Relaxed structures from a DFT study of the reaction SH* → S* + H* (decomposition of an adsorbed fragment; the group's H moves to a surface Si atom that is two bonds from its site) at the two atoms of one dimer (Si-SH and Si-H) on otherwise clean Si0.5Ge0.5(001)-2×1, strained to the lattice of Si (−2.0%)

They can include metastable forms and reference structures, such as a clean host or a free molecule. Learned potentials proposed many of the starting structures, and made any amorphous part.

A slab (Ge55H34SSi57), relaxed in r2SCAN+rVV10 with the first 64 atoms held:
147
Lattice="15.3748 0 0 0 15.3748 0 0 0 25" pbc="T T F"
H 1.922 0.803 6.033
H 5.766 0.766 6
H 9.609 0.803 6.033
H 13.453 0.766 6
H 1.922 3.04 6.033
H 9.609 3.04 6.033
H 5.766 3.078 6
H 13.453 3.078 6
H 1.922 4.647 6.033
H 5.766 4.647 6.033
H 9.609 4.61 6
H 13.453 4.61 6
H 1.922 6.884 6.033
H 5.766 6.884 6.033
H 9.609 6.922 6
H 13.453 6.922 6
H 1.922 8.453 6
H 5.766 8.453 6
H 9.609 8.453 6
H 13.453 8.491 6.033
H 13.453 10.728 6.033
H 1.922 10.765 6
H 5.766 10.765 6
H 9.609 10.765 6
H 1.922 12.335 6.033
H 5.766 12.335 6.033
H 9.609 12.297 6
H 13.453 12.335 6.033
H 1.922 14.571 6.033
H 5.766 14.571 6.033
H 9.609 14.609 6
H 13.453 14.571 6.033
Si 1.922 1.922 7.018
Ge 5.766 1.922 7.018
Si 9.609 1.922 7.018
Ge 13.453 1.922 7.018
Si 1.922 5.766 7.018
Si 5.766 5.766 7.018
Ge 9.609 5.766 7.018
Ge 13.453 5.766 7.018
Ge 1.922 9.609 7.018
Ge 5.766 9.609 7.018
Ge 9.609 9.609 7.018
Si 13.453 9.609 7.018
Si 1.922 13.453 7.018
Si 5.766 13.453 7.018
Ge 9.609 13.453 7.018
Si 13.453 13.453 7.018
Si 0 1.922 8.424
Ge 3.844 1.922 8.424
Si 7.687 1.922 8.424
Ge 11.531 1.922 8.424
Ge 0 5.766 8.424
Si 3.844 5.766 8.424
Ge 7.687 5.766 8.424
Ge 11.531 5.766 8.424
Ge 0 9.609 8.424
Si 3.844 9.609 8.424
Si 7.687 9.609 8.424
Si 11.531 9.609 8.424
Ge 0 13.453 8.424
Ge 3.844 13.453 8.424
Si 7.687 13.453 8.424
Si 11.531 13.453 8.424
Si 7.685 -0.001 9.79
Si 15.335 0.027 9.807
Ge 7.651 3.822 9.839
Ge 15.303 3.814 9.847
Si 3.862 3.862 9.774
Ge 3.846 7.683 9.826
Ge 7.669 7.71 9.848
Ge 11.553 7.708 9.847
Si 15.361 7.684 9.817
Ge 3.871 11.503 9.825
Si 7.695 11.531 9.772
Si 11.569 11.542 9.766
Si 15.37 11.536 9.817
Si 11.549 3.866 9.867
Ge 11.568 15.342 9.856
Ge 3.851 15.368 9.879
Si 1.862 0.025 11.146
Si 9.585 0.03 11.145
Ge 1.956 3.807 11.14
Si 1.881 7.712 11.14
Si 1.91 11.508 11.122
Si 9.639 11.599 11.061
Ge 9.589 3.887 11.248
Si 9.608 7.744 11.18
Si 13.493 0.012 11.289
Ge 5.704 3.793 11.286
Si 13.413 3.814 11.318
Ge 13.495 7.694 11.31
Ge 5.819 11.505 11.279
Ge 13.466 11.557 11.271
Ge 5.815 15.343 11.321
Ge 5.757 7.668 11.358
Si 9.63 9.704 12.389
Si 1.932 1.892 12.524
Si 9.633 1.901 12.525
Ge 1.91 5.782 12.529
Si 1.923 9.622 12.466
Ge 1.915 13.444 12.496
Si 9.592 13.475 12.467
Si 13.429 1.906 12.697
Ge 9.599 5.91 12.693
Si 13.536 9.635 12.705
Si 13.507 13.489 12.704
Ge 5.745 1.883 12.81
Ge 5.736 5.693 12.79
Ge 13.487 5.731 12.783
Ge 5.759 9.609 12.81
Ge 5.801 13.404 12.813
Ge 11.498 9.584 13.94
Si 7.881 9.763 13.917
Ge 0.043 1.861 14.03
Ge 11.453 1.869 14.039
Si 0.122 9.539 14.001
Si 3.688 9.686 14.038
Ge 11.485 13.637 13.998
Ge 7.826 1.899 14.101
Si 3.705 1.979 14.071
Si 0.096 5.905 14.121
Si 7.845 13.243 14.079
Si 3.754 13.255 14.083
Si 0.054 13.575 14.073
Ge 3.753 5.61 14.21
Ge 11.492 5.719 14.195
Ge 7.651 5.351 14.306
Si 0.959 3.88 14.844
Si 2.812 7.676 14.815
Si 0.953 11.566 14.778
Si 8.753 15.239 14.807
Ge 10.535 11.594 14.854
Ge 2.87 15.295 14.88
Si 8.551 7.826 14.964
Si 10.895 7.729 15.304
Si 10.85 3.746 15.359
Si 0.582 7.757 15.523
Si 8.252 11.445 15.582
Ge 0.488 0.001 15.689
Ge 11.015 0.02 15.682
Ge 3.219 3.722 15.748
Ge 3.222 11.469 15.665
Ge 8.402 3.572 15.881
S 7.136 6.825 16.092
H 11.605 3.706 16.649
H 11.291 7.914 16.729

A slab (Ge55H34SSi57), relaxed in r2SCAN+rVV10 with the first 64 atoms held:
147
Lattice="15.3748 0 0 0 15.3748 0 0 0 25" pbc="T T F"
H 1.922 0.803 6.033
H 5.766 0.766 6
H 9.609 0.803 6.033
H 13.453 0.766 6
H 1.922 3.04 6.033
H 9.609 3.04 6.033
H 5.766 3.078 6
H 13.453 3.078 6
H 1.922 4.647 6.033
H 5.766 4.647 6.033
H 9.609 4.61 6
H 13.453 4.61 6
H 1.922 6.884 6.033
H 5.766 6.884 6.033
H 9.609 6.922 6
H 13.453 6.922 6
H 1.922 8.453 6
H 5.766 8.453 6
H 9.609 8.453 6
H 13.453 8.491 6.033
H 13.453 10.728 6.033
H 1.922 10.765 6
H 5.766 10.765 6
H 9.609 10.765 6
H 1.922 12.335 6.033
H 5.766 12.335 6.033
H 9.609 12.297 6
H 13.453 12.335 6.033
H 1.922 14.571 6.033
H 5.766 14.571 6.033
H 9.609 14.609 6
H 13.453 14.571 6.033
Si 1.922 1.922 7.018
Ge 5.766 1.922 7.018
Si 9.609 1.922 7.018
Ge 13.453 1.922 7.018
Si 1.922 5.766 7.018
Si 5.766 5.766 7.018
Ge 9.609 5.766 7.018
Ge 13.453 5.766 7.018
Ge 1.922 9.609 7.018
Ge 5.766 9.609 7.018
Ge 9.609 9.609 7.018
Si 13.453 9.609 7.018
Si 1.922 13.453 7.018
Si 5.766 13.453 7.018
Ge 9.609 13.453 7.018
Si 13.453 13.453 7.018
Si 0 1.922 8.424
Ge 3.844 1.922 8.424
Si 7.687 1.922 8.424
Ge 11.531 1.922 8.424
Ge 0 5.766 8.424
Si 3.844 5.766 8.424
Ge 7.687 5.766 8.424
Ge 11.531 5.766 8.424
Ge 0 9.609 8.424
Si 3.844 9.609 8.424
Si 7.687 9.609 8.424
Si 11.531 9.609 8.424
Ge 0 13.453 8.424
Ge 3.844 13.453 8.424
Si 7.687 13.453 8.424
Si 11.531 13.453 8.424
Si 15.312 0.028 9.813
Ge 7.652 3.821 9.845
Si 3.888 3.872 9.796
Si 0.002 7.684 9.814
Ge 3.843 7.678 9.812
Ge 7.683 7.706 9.847
Ge 11.593 7.7 9.813
Ge 3.861 11.511 9.819
Si 7.694 11.533 9.764
Si 15.363 11.538 9.82
Si 11.577 11.552 9.76
Si 7.669 15.371 9.799
Ge 15.309 3.816 9.85
Si 11.552 3.854 9.858
Ge 11.526 15.334 9.883
Ge 3.838 15.37 9.887
Si 9.641 11.586 11.039
Si 1.841 0.028 11.149
Ge 1.963 3.812 11.142
Si 1.892 7.716 11.142
Si 9.665 7.669 11.121
Si 1.904 11.512 11.122
Ge 9.605 3.836 11.236
Si 9.532 15.328 11.203
Si 13.463 0.007 11.305
Si 13.409 3.828 11.317
Ge 5.735 3.855 11.344
Ge 5.744 7.655 11.329
Ge 13.514 7.711 11.297
Ge 5.812 11.54 11.259
Ge 13.463 11.57 11.281
Ge 5.804 15.358 11.341
Si 9.767 9.643 12.261
Si 1.911 1.896 12.525
Ge 1.913 5.787 12.532
Si 1.94 9.627 12.468
Ge 1.883 13.447 12.498
Si 9.544 13.389 12.544
Si 9.572 1.861 12.552
Ge 9.546 5.841 12.641
Si 13.417 1.923 12.695
Ge 5.729 9.617 12.727
Si 13.548 9.638 12.703
Si 13.454 13.498 12.739
Ge 5.715 1.914 12.825
Ge 13.492 5.755 12.774
Ge 5.78 13.412 12.836
Ge 5.794 5.77 12.884
Si 7.93 9.608 13.603
Ge 11.506 9.617 13.911
Ge 0.025 1.874 14.037
Si 0.135 9.555 13.99
Si 3.707 9.698 14.043
Ge 11.408 13.547 14.032
Ge 11.441 1.831 14.066
Si 3.675 1.993 14.083
Si 0.095 5.929 14.123
Si 3.722 13.267 14.08
Si 0.024 13.582 14.081
Ge 7.766 1.989 14.168
Ge 3.752 5.626 14.213
Ge 11.494 5.847 14.179
Si 7.772 13.265 14.205
Ge 7.769 5.826 14.373
Si 0.94 3.899 14.846
Si 2.81 7.693 14.815
Si 0.951 11.582 14.779
Si 10.522 3.843 14.899
Ge 2.845 15.305 14.886
Si 8.705 15.307 14.911
Si 8.43 8.073 15.25
Si 8.474 11.165 15.212
Si 10.809 7.826 15.302
Ge 10.875 11.52 15.262
Si 0.583 7.783 15.524
Ge 0.465 0.009 15.691
Ge 3.223 11.481 15.669
Ge 10.993 15.357 15.711
Ge 3.194 3.741 15.751
Ge 8.294 3.824 15.835
H 11.372 7.948 16.676
H 11.437 11.435 16.688
S 7.88 9.664 16.758

A slab (Ge55H36SSi57), relaxed in r2SCAN+rVV10 with the first 64 atoms held:
149
Lattice="15.3748 0 0 0 15.3748 0 0 0 25" pbc="T T F"
H 1.922 0.803 6.033
H 5.766 0.766 6
H 9.609 0.803 6.033
H 13.453 0.766 6
H 1.922 3.04 6.033
H 9.609 3.04 6.033
H 5.766 3.078 6
H 13.453 3.078 6
H 1.922 4.647 6.033
H 5.766 4.647 6.033
H 9.609 4.61 6
H 13.453 4.61 6
H 1.922 6.884 6.033
H 5.766 6.884 6.033
H 9.609 6.921 6
H 13.453 6.921 6
H 1.922 8.453 6
H 5.766 8.453 6
H 9.609 8.453 6
H 13.453 8.491 6.033
H 13.453 10.728 6.033
H 1.922 10.765 6
H 5.766 10.765 6
H 9.609 10.765 6
H 1.922 12.335 6.033
H 5.766 12.335 6.033
H 9.609 12.297 6
H 13.453 12.335 6.033
H 1.922 14.571 6.033
H 5.766 14.571 6.033
H 9.609 14.609 6
H 13.453 14.571 6.033
Si 1.922 1.922 7.018
Ge 5.766 1.922 7.018
Si 9.609 1.922 7.018
Ge 13.453 1.922 7.018
Si 1.922 5.766 7.018
Si 5.766 5.766 7.018
Ge 9.609 5.766 7.018
Ge 13.453 5.766 7.018
Ge 1.922 9.609 7.018
Ge 5.766 9.609 7.018
Ge 9.609 9.609 7.018
Si 13.453 9.609 7.018
Si 1.922 13.453 7.018
Si 5.766 13.453 7.018
Ge 9.609 13.453 7.018
Si 13.453 13.453 7.018
Si 0 1.922 8.424
Ge 3.844 1.922 8.424
Si 7.687 1.922 8.424
Ge 11.531 1.922 8.424
Ge 0 5.766 8.424
Si 3.844 5.766 8.424
Ge 7.687 5.766 8.424
Ge 11.531 5.766 8.424
Ge 0 9.609 8.424
Si 3.844 9.609 8.424
Si 7.687 9.609 8.424
Si 11.531 9.609 8.424
Ge 0 13.453 8.424
Ge 3.844 13.453 8.424
Si 7.687 13.453 8.424
Si 11.531 13.453 8.424
Si 7.68 0 9.786
Si 15.329 0.028 9.809
Ge 7.672 3.82 9.834
Si 11.58 3.846 9.836
Ge 15.323 3.812 9.844
Si 3.877 3.865 9.777
Ge 3.842 7.689 9.823
Ge 7.666 7.712 9.848
Ge 11.551 7.718 9.838
Si 15.359 7.687 9.816
Ge 3.87 11.504 9.829
Si 7.701 11.527 9.784
Si 11.536 11.531 9.789
Si 15.36 11.537 9.818
Ge 11.564 15.345 9.856
Ge 3.842 15.371 9.876
Si 1.856 0.03 11.147
Ge 1.971 3.814 11.143
Si 1.878 7.717 11.139
Si 1.902 11.513 11.119
Si 9.612 11.517 11.134
Si 9.577 15.369 11.143
Ge 9.645 3.842 11.194
Si 9.612 7.72 11.169
Si 13.485 0.009 11.295
Ge 5.728 3.833 11.287
Si 13.431 3.808 11.301
Ge 13.492 7.707 11.303
Ge 5.821 11.521 11.284
Ge 13.452 11.559 11.27
Ge 5.807 15.354 11.315
Ge 5.746 7.7 11.355
Si 1.923 1.897 12.524
Si 9.628 1.881 12.508
Ge 1.919 5.79 12.533
Si 1.905 9.629 12.465
Si 9.57 9.603 12.505
Ge 1.906 13.449 12.495
Si 9.586 13.448 12.468
Ge 9.623 5.833 12.57
Si 13.427 1.91 12.696
Ge 13.505 5.729 12.748
Si 13.508 9.645 12.71
Si 13.493 13.488 12.712
Ge 5.707 1.911 12.786
Ge 5.75 5.737 12.792
Ge 5.77 9.637 12.828
Ge 5.792 13.426 12.814
Ge 11.441 1.849 14.045
Ge 0.037 1.86 14.036
Si 0.101 9.542 13.999
Ge 11.486 9.565 13.982
Si 3.679 9.703 14.023
Ge 11.465 13.616 14.007
Ge 7.782 1.92 14.073
Si 3.689 1.992 14.079
Ge 7.775 5.783 14.13
Ge 11.494 5.762 14.107
Si 0.094 5.905 14.112
Si 7.83 9.713 14.075
Si 3.744 13.265 14.08
Si 7.841 13.308 14.077
Si 0.046 13.572 14.072
Ge 3.765 5.627 14.21
Si 0.95 3.884 14.844
Si 2.808 7.692 14.802
Si 0.942 11.562 14.777
Ge 10.516 11.581 14.885
Ge 2.863 15.302 14.882
Si 8.758 15.292 14.857
Si 10.919 3.799 15.307
Ge 8.496 3.833 15.403
Si 7.899 7.787 15.408
Si 11.337 7.707 15.451
Si 0.578 7.758 15.513
Si 8.238 11.516 15.58
Ge 11.032 0.013 15.704
Ge 3.21 3.741 15.747
Ge 3.213 11.475 15.661
Ge 0.481 15.373 15.689
H 6.765 7.827 16.378
H 12.474 7.782 16.409
H 11.489 3.762 16.684
S 9.612 7.742 16.73
H 7.918 3.769 16.822

A slab (Ge55H34SSi57), relaxed in r2SCAN+rVV10 with the first 64 atoms held:
147
Lattice="15.3748 0 0 0 15.3748 0 0 0 25" pbc="T T F"
H 1.922 0.803 6.033
H 5.766 0.766 6
H 9.609 0.803 6.033
H 13.453 0.766 6
H 1.922 3.04 6.033
H 9.609 3.04 6.033
H 5.766 3.078 6
H 13.453 3.078 6
H 1.922 4.647 6.033
H 5.766 4.647 6.033
H 9.609 4.61 6
H 13.453 4.61 6
H 1.922 6.884 6.033
H 5.766 6.884 6.033
H 9.609 6.921 6
H 13.453 6.921 6
H 1.922 8.453 6
H 5.766 8.453 6
H 9.609 8.453 6
H 13.453 8.491 6.033
H 13.453 10.728 6.033
H 1.922 10.765 6
H 5.766 10.765 6
H 9.609 10.765 6
H 1.922 12.335 6.033
H 5.766 12.335 6.033
H 9.609 12.297 6
H 13.453 12.335 6.033
H 1.922 14.571 6.033
H 5.766 14.571 6.033
H 9.609 14.609 6
H 13.453 14.571 6.033
Si 1.922 1.922 7.018
Ge 5.766 1.922 7.018
Si 9.609 1.922 7.018
Ge 13.453 1.922 7.018
Si 1.922 5.766 7.018
Si 5.766 5.766 7.018
Ge 9.609 5.766 7.018
Ge 13.453 5.766 7.018
Ge 1.922 9.609 7.018
Ge 5.766 9.609 7.018
Ge 9.609 9.609 7.018
Si 13.453 9.609 7.018
Si 1.922 13.453 7.018
Si 5.766 13.453 7.018
Ge 9.609 13.453 7.018
Si 13.453 13.453 7.018
Si 0 1.922 8.424
Ge 3.844 1.922 8.424
Si 7.687 1.922 8.424
Ge 11.531 1.922 8.424
Ge 0 5.766 8.424
Si 3.844 5.766 8.424
Ge 7.687 5.766 8.424
Ge 11.531 5.766 8.424
Ge 0 9.609 8.424
Si 3.844 9.609 8.424
Si 7.687 9.609 8.424
Si 11.531 9.609 8.424
Ge 0 13.453 8.424
Ge 3.844 13.453 8.424
Si 7.687 13.453 8.424
Si 11.531 13.453 8.424
Si 7.684 0 9.791
Si 15.33 0.028 9.81
Ge 7.667 3.822 9.842
Ge 15.32 3.81 9.841
Si 3.872 3.862 9.772
Ge 3.841 7.687 9.82
Ge 7.667 7.712 9.843
Ge 11.553 7.716 9.841
Si 15.361 7.685 9.812
Ge 3.868 11.505 9.823
Si 7.702 11.527 9.779
Si 11.547 11.53 9.784
Si 15.366 11.537 9.813
Si 11.568 3.854 9.854
Ge 11.563 15.345 9.86
Ge 3.85 15.371 9.881
Si 1.858 0.027 11.146
Ge 1.968 3.808 11.14
Si 1.88 7.713 11.137
Si 1.904 11.513 11.117
Si 9.621 11.534 11.119
Si 9.579 0.011 11.153
Ge 9.623 3.838 11.233
Si 9.606 7.717 11.171
Si 13.487 0.014 11.297
Ge 5.713 3.805 11.283
Si 13.431 3.8 11.301
Ge 5.75 7.686 11.345
Ge 13.496 7.701 11.3
Ge 5.818 11.531 11.272
Ge 13.462 11.566 11.262
Ge 5.816 15.362 11.327
Si 1.927 1.893 12.525
Ge 1.92 5.785 12.528
Si 1.91 9.626 12.457
Si 9.602 9.612 12.484
Ge 1.91 13.446 12.495
Si 9.59 13.45 12.462
Si 9.618 1.876 12.556
Ge 9.64 5.869 12.63
Si 13.418 1.91 12.707
Ge 13.51 5.719 12.741
Si 13.53 9.647 12.691
Si 13.499 13.491 12.708
Ge 5.747 1.906 12.818
Ge 5.747 5.718 12.769
Ge 5.749 9.635 12.791
Ge 5.798 13.423 12.815
Ge 0.037 1.861 14.033
Si 0.113 9.544 13.992
Ge 11.517 9.574 13.965
Si 3.679 9.702 14.02
Si 7.808 9.755 14.031
Ge 11.474 13.639 13.998
Ge 11.442 1.881 14.068
Si 3.702 1.988 14.072
Ge 11.526 5.713 14.14
Si 0.098 5.901 14.107
Si 3.749 13.265 14.078
Si 7.851 13.308 14.07
Si 0.05 13.576 14.073
Ge 7.801 2.008 14.156
Ge 7.712 5.521 14.2
Ge 3.77 5.613 14.201
Si 0.956 3.88 14.84
Si 2.819 7.682 14.79
Si 0.947 11.567 14.775
Si 8.729 15.326 14.83
Ge 10.547 11.593 14.865
Ge 2.868 15.304 14.881
Si 8.172 7.669 14.967
Si 10.827 3.792 15.353
Si 11.416 7.701 15.417
Si 0.589 7.757 15.505
Si 8.268 11.511 15.58
Ge 0.486 0.001 15.689
Ge 11.002 0.018 15.69
Ge 3.217 3.732 15.744
Ge 3.218 11.475 15.658
Ge 8.371 3.768 15.855
H 12.476 7.824 16.457
S 9.575 7.685 16.569
H 11.57 3.766 16.651
